CoV2S4 (C2/m) by LDA+SOC => density of electronic states g(E) within roughly 0.4 eV on either side of the Fermi level 0.643 states/eV per atom
CmO (No. 225) by r²SCAN (remark: not the ground state; doubtful) => density of electronic states g(E) within roughly 0.4 eV on either side of the Fermi level 0.470 states/eV per atom, spin polarization P close to the Fermi level -35.38 %
Y4Rh3Au intermetallic (No. 123), neutral missing gold atom (V_{Au}), supercell size: 32 atoms by vdW-DF2 => density of electronic states g(E) within roughly 0.4 eV on either side of the Fermi level 0.608 states/eV per atom
lutetium cobalt boride LuCo3B2 (No. 191), substitutional yttrium impurity at the lutetium site (Y_{Lu}), site fraction 1/6 by OFR2 => density of electronic states g(E) within roughly 0.4 eV on either side of the Fermi level 0.598 states/eV per atom
WRhPt14 (P4/mmm), neutral Pt vacancy (site 4 of 5), 32-atom cell by GGA-PBEsol => density of electronic states g(E) within roughly 0.4 eV on either side of the Fermi level 1.143 states/eV per atom
Nb2Pt2S7Br (No. 8), long dopant–dopant distance by HISS (remark: doubtful: the average over energy may be far from the value at the Fermi level itself, and can even change the other way) => density of electronic states g(E) within roughly 0.4 eV on either side of the Fermi level 0.235 states/eV per atom
calcium lanthanum yttrium telluride Ca4LaY3Te8 (No. 166), substitutional selenium impurity at the tellurium site (Se_{Te}) (next to 3 Ca, 1 La and 2 Y), site fraction 1/16 by BEEF-vdW => density of electronic states g(E) within roughly 0.4 eV on either side of the Fermi level 0.504 states/eV per atom
Mn4Co5Ga intermetallic (No. 123), substitutional tin impurity at the gallium site (Sn_{Ga}), site fraction 1/4 by N12 => density of electronic states g(E) within roughly 0.4 eV on either side of the Fermi level 0.816 states/eV per atom, spin polarization P close to the Fermi level 65.40 %, total magnetization of the cell 65.22 μ_B, highest spin moment of any atom 2.777 μ_B
Pt5S2Se6Te2 (Cm), neutral Te vacancy (site 1 of 2), 30-atom cell by LDA => density of electronic states g(E) within roughly 0.4 eV on either side of the Fermi level 0.340 states/eV per atom
Sc3Sb2Te (No. 194), neutral missing tellurium atom (V_{Te}), supercell size: 48 atoms by GGA-PBEsol => density of electronic states g(E) within roughly 0.4 eV on either side of the Fermi level 0.433 states/eV per atom
calcium yttrium palladium boride CaYPd8B2 (No. 162), neutral antisite yttrium on the palladium sublattice (Y_{Pd}) (13-fold site), supercell size: 36 atoms by OFR2 => density of electronic states g(E) within roughly 0.4 eV on either side of the Fermi level 0.362 states/eV per atom
τ4-FeAl3Si2 (No. 60), substitutional molybdenum impurity at the iron site (Mo_{Fe}), site fraction 1/4 by HSE => density of electronic states g(E) within roughly 0.4 eV on either side of the Fermi level 0.218 states/eV per atom
TiRh2Si (I4/mmm) by HSE => density of electronic states g(E) within roughly 0.4 eV on either side of the Fermi level 0.164 states/eV per atom
ZrTaCSn (No. 164) by r²SCAN => density of electronic states g(E) within roughly 0.4 eV on either side of the Fermi level 0.374 states/eV per atom
Hf3AlC2 MAX phase (No. 194), neutral missing hafnium atom (V_{Hf}) (3-fold site), supercell size: 36 atoms by r2SCAN+rVV10 => density of electronic states g(E) within roughly 0.4 eV on either side of the Fermi level 0.272 states/eV per atom
nickel antimonide Ni6Sb (No. 123), substitutional copper impurity at the nickel site (Cu_{Ni}) (site 2 of 3), site fraction 1/24 by GGA-PBEsol => density of electronic states g(E) within roughly 0.4 eV on either side of the Fermi level 1.346 states/eV per atom, spin polarization P close to the Fermi level -24.51 %, total magnetization of the cell 5.63 μ_B, highest spin moment of any atom 0.524 μ_B
iron cobalt silicide Fe5Co6Si (No. 71) by GGA-PBEsol => density of electronic states g(E) within roughly 0.4 eV on either side of the Fermi level 0.851 states/eV per atom, spin polarization P close to the Fermi level -55.42 %, highest spin moment of any atom 2.765 μ_B
TiNb5C2As2 (Amm2) by mBEEF => density of electronic states g(E) within roughly 0.4 eV on either side of the Fermi level 0.486 states/eV per atom
iron aluminum silicide Fe3AlSi2 (No. 123) by AM05 => density of electronic states g(E) within roughly 0.4 eV on either side of the Fermi level 0.631 states/eV per atom
Ba4AuGa intermetallic (No. 123) by GGA-PBEsol => density of electronic states g(E) within roughly 0.4 eV on either side of the Fermi level 0.964 states/eV per atom
Nb15In intermetallic (No. 221), neutral antisite indium on the niobium sublattice (In_{Nb}) (site 2 of 4), supercell size: 32 atoms by N12 => density of electronic states g(E) within roughly 0.4 eV on either side of the Fermi level 1.070 states/eV per atom
AuAg2SiSe4 (I-42m) by HSE => density of electronic states g(E) within roughly 0.4 eV on either side of the Fermi level 0.425 states/eV per atom
MnAuCu6 intermetallic (No. 187), neutral missing copper atom (V_{Cu}) (site 1 of 2), supercell size: 24 atoms by GGA-PBEsol (remark: not the ground state) => density of electronic states g(E) within roughly 0.4 eV on either side of the Fermi level 0.450 states/eV per atom, spin polarization P close to the Fermi level -30.71 %, total magnetization of the cell 11.72 μ_B, highest spin moment of any atom 3.765 μ_B
Sc3AlN2 (P63/mmc), B substituting for N, 1 in 16 by GGA-PBEsol => density of electronic states g(E) within roughly 0.4 eV on either side of the Fermi level 0.433 states/eV per atom
Ba2Cd (I4/mmm) by HSE => density of electronic states g(E) within roughly 0.4 eV on either side of the Fermi level 0.869 states/eV per atom
Ruddlesden–Popper Sr3V2O7, substitutional bromine impurity at the oxygen site (Br_{O}) (site 2 of 3), site fraction 1/28 by GGA-PBEsol => density of electronic states g(E) within roughly 0.4 eV on either side of the Fermi level 0.309 states/eV per atom, total magnetization of the cell 0.084 μ_B
Fe5Al8 (I-43m) by SCAN => density of electronic states g(E) within roughly 0.4 eV on either side of the Fermi level 0.343 states/eV per atom, spin polarization P close to the Fermi level -35.18 %, highest spin moment of any atom 2.126 μ_B
Y5In3 (C2/c), Hf substituting for Y (6-fold site), 1 in 20 by HSE (remark: doubtful: the average over energy may be far from the value at the Fermi level itself, and can even change the other way) => density of electronic states g(E) within roughly 0.4 eV on either side of the Fermi level 0.617 states/eV per atom
L12 VPd3, substitutional cerium impurity at the vanadium site (Ce_{V}), site fraction 1/8 by r²SCAN => density of electronic states g(E) within roughly 0.4 eV on either side of the Fermi level 0.936 states/eV per atom, spin polarization P close to the Fermi level 47.81 %, total magnetization of the cell 11.01 μ_B, highest spin moment of any atom 1.792 μ_B
titanium tantalum tungsten nitride TiTa2WN4 (No. 156), substitutional niobium impurity at the tantalum site (Nb_{Ta}) (site 1 of 2), site fraction 1/8 by r2SCAN+SOC => density of electronic states g(E) within roughly 0.4 eV on either side of the Fermi level 0.242 states/eV per atom
WMoRu5Co intermetallic (No. 38) by r²SCAN => density of electronic states g(E) within roughly 0.4 eV on either side of the Fermi level 0.869 states/eV per atom
La2Pd3ZnSn4 intermetallic (No. 21) by LDA => density of electronic states g(E) within roughly 0.4 eV on either side of the Fermi level 0.447 states/eV per atom